Simulation summary

crystal & space group & experiment & method & mean electron mass [electron masses] \\
\hline
cesium hexafluorosilicate & Fm3̄m & - & r²SCAN+rVV10 & 0.53 \\
Nb₂Ba₄O₉ & P6₃/m & - & HSE06 with spin-orbit coupling where it matters, over all directions & 1.11 \\
HfCa₂O₄ & Pbam & - & r2SCAN & 0.72 \\
PbSnB₂O₆ & R3̄ & - & r²SCAN, without spin-orbit coupling, over all directions & 0.54 \\
14H-silicon carbide & - & SiC (phase not stated): electron mass = 0.6 m_e (mean value) & HSE06 with spin-orbit coupling where it matters, over all directions & 0.49 \\
Al₂CuAgTe₄ & I4̄ & - & r²SCAN, without spin-orbit coupling, over all directions & 0.16 \\
Ga3AlN4 & Pm & - & r²SCAN+rVV10 & 0.23 \\
Be₂HgS₃ & Fdd2 & - & r²SCAN+rVV10 & 0.38 \\
ZrLi₂S₃ & C2/m & - & r²SCAN+rVV10 & 0.59 \\
TaGaO₃ & C2/m & - & r2SCAN & 1.18 \\
Ga3AlO6 & R-3 & - & r²SCAN+rVV10 & 0.30 \\
Ge4Se9 & Pca21 & - & r²SCAN+rVV10, without spin-orbit coupling, over all directions & 0.87 \\
monoclinic zirconium molybdate & C2/c & - & HSE06 with spin-orbit coupling where it matters, over all directions & 1.65 \\
orthorhombic lanthanum indate & - & - & HSE06 with spin-orbit coupling where it matters, over all directions & 0.44 \\
BaSnB₂O₆ & R3̄ & - & HSE06 with spin-orbit coupling where it matters, over all directions & 0.68 \\
HgCd2S3 & Cc & - & r2SCAN & 0.12 \\